At the DFT-r2SCAN level, SrIrCu2 (R3m) shows a calculated band gap including spin-orbit coupling of 0.00 eV.

According to r2SCAN+rVV10, CsNiNpSe<sub>3</sub> (P2<sub>1</sub>/m, #11) has a calculated band gap including spin-orbit coupling of 0.00 eV.

At the DFT-r2SCAN level, Au3InGe (P21/m) shows a calculated band gap including spin-orbit coupling of 0.00 eV.

At the DFT-r2SCAN level, LaNiPdSnSb (P4/nmm, #129) shows a calculated band gap including spin-orbit coupling of 0.00 eV.

At the DFT-r2SCAN level, Zr<sub>5</sub>Pb<sub>3</sub>Te (P6<sub>3</sub>/mcm, #193) shows a calculated band gap including spin-orbit coupling of 0.00 eV.

According to r2SCAN+rVV10, Au2GaTe3 (Cc) has a calculated band gap including spin-orbit coupling of 0.00 eV.

According to DFT-HSE06, AuSnTe (Pmn21) has a calculated band gap including spin-orbit coupling of 0.00 eV.

At the DFT-r2SCAN level, MgAuAl<sub>3</sub> (I4mm, #107) shows a calculated band gap including spin-orbit coupling of 0.00 eV.

At the DFT-r2SCAN level, Mg<sub>3</sub>RhAu<sub>2</sub>In<sub>3</sub> (P-62m, #189) shows a calculated band gap including spin-orbit coupling of 0.00 eV.

According to DFT-r2SCAN, V<sub>2</sub>IrSi<sub>2</sub> (P4/mbm, #127) has a calculated band gap including spin-orbit coupling of 0.00 eV.

According to DFT-r2SCAN, IrSi<sub>64</sub> (R-3m, #166) has a calculated band gap including spin-orbit coupling of 0.00 eV.

According to DFT-r2SCAN, ZrIr4Ga3 (P4/mmm) has a calculated band gap including spin-orbit coupling of 0.00 eV.

At the DFT-r2SCAN level, Y<sub>2</sub>Au<sub>3</sub>Ge (Pmm2, #25) shows a calculated band gap including spin-orbit coupling of 0.00 eV.

At the DFT-r2SCAN level, Yb<sub>3</sub>Ni<sub>6</sub>Si<sub>2</sub> (Im-3m, #229) shows a calculated band gap including spin-orbit coupling of 0.00 eV.

According to DFT-r2SCAN, AgAuIn<sub>2</sub> (Amm2, #38) has a calculated band gap including spin-orbit coupling of 0.00 eV.

At the DFT-r2SCAN level, ordered Ba<sub>0.5</sub>Sr<sub>0.5</sub>Sn<sub>2</sub> (F-43m, #216) shows a calculated band gap including spin-orbit coupling of 0.00 eV.